With HSE06, we obtain for interstitial platinum within the layer of free-standing single-layer 1T-PtSe₂ a most stable charge with Fermi level in mid gap of 0.00 e, a highest stable charge of 1 e and a lowest stable charge of -1 e. Calculations on an adatom of Sn on free-standing monolayer 2H-WS2 with r²SCAN+rVV10 yield a most stable charge with Fermi level in mid gap of 0.00 e. Calculations on Bi substitutional at the Se site of freestanding single-layer 2H-WSe₂ with rev-vdW-DF2 yield a most stable charge with Fermi level in mid gap of -1 e. Calculations on substitutional S at the Mo site in a freestanding 2H-MoS₂ monolayer under a tensile biaxial strain of 4% with HSE06 yield a most stable charge with Fermi level in mid gap of 0.00 e, a highest stable charge of 0.00 e and a lowest stable charge of -1 e. Calculations on Pd on Mo's site in free-standing monolayer 2H-MoSe2 with rev-vdW-DF2 yield a most stable charge with Fermi level in mid gap of 0.00 e. With dielectric-dependent range-separated hybrid r²SCAN, we obtain for Ni substitutional at the Te site of freestanding single-layer 2H-MoTe₂ (remark: a charge is only barely stable) a most stable charge with Fermi level in mid gap of 0.00 e, a highest stable charge of 1 e and a lowest stable charge of -2 e. With HSE06, we obtain for B replacing one P atom in isolated phosphorene (remark: a charge is only barely stable) a most stable charge with Fermi level in mid gap of 0.00 e, a highest stable charge of 0.00 e and a lowest stable charge of -1 e. With r²SCAN+rVV10, we obtain for Br-for-Se substitution in a freestanding 1T-phase HfSe₂ monolayer a most stable charge with Fermi level in mid gap of 1 e. Calculations on substitutional P on the Se site in freestanding GaSe monolayer with rev-vdW-DF2 yield a most stable charge with Fermi level in mid gap of -1 e. With dielectric-dependent range-separated hybrid r²SCAN, we obtain for a single Mo atom adsorbed on a suspended h-BN monolayer (remark: a further charge may be stable) a most stable charge with Fermi level in mid gap of 0.00 e, a highest stable charge of 1 e and a lowest stable charge of -1 e. With HSE06, we obtain for interstitial nitrogen within the layer of free-standing single-layer 1T-SnSe₂ a most stable charge with Fermi level in mid gap of 0.00 e, a highest stable charge of 1 e and a lowest stable charge of -1 e. Calculations on a vacancy of Te beside a vacancy of Te in the same plane in free-standing monolayer GaTe with dielectric-dependent range-separated hybrid r²SCAN yield a most stable charge with Fermi level in mid gap of 0.00 e, a highest stable charge of 2 e and a lowest stable charge of -2 e.